Calculated properties

ωB97M-V//r²SCAN+rVV10 gives the reaction Sn(OCH3)3* + F* + Si(CH3)3(OCH3)(g) → Sn(OCH3)4* + SiF(CH3)3(g) at a top Sn atom (originally bonded to 6 F) on (001) SnF$_4$ surface (A = 1.65 nm² per surface cell) (remark: not checked against measurements; a state may be metastable) a reaction energy of the ligand's uptake of 0.06 eV.
RPBE//r²SCAN+rVV10 gives the reaction Mn* + NMe3(g) → Mn(NMe3)* at a top Mn atom (originally bonded to 5 Cl) on MnCl2(10-14) (1.58 nm² cell) (remark: not checked against measurements) a reaction energy of the ligand's uptake of -0.31 eV.
ωB97M-V//r²SCAN+rVV10 predicts that the reaction Ni(HCOO)* + F* + HCOOH(g) → Ni(HCOO)2* + HF(g) at a top Ni atom (originally bonded to 5 F) on NiF2(110) (1.20 nm² cell) (remark: not checked against measurements) has a reaction energy of the ligand's uptake of -0.35 eV.
r²SCAN+rVV10 predicts that the reaction Ag* + TMEDA(g) → Ag(TMEDA)* (TMEDA = tetramethylethylenediamine) at a top Ag atom (originally bonded to 4 Cl) on AgCl(100) (1.81 nm² cell) (remark: not checked against measurements; the whole slab distorted, so it may not be the real surface) has a reaction energy of the ligand's uptake of -1.38 eV.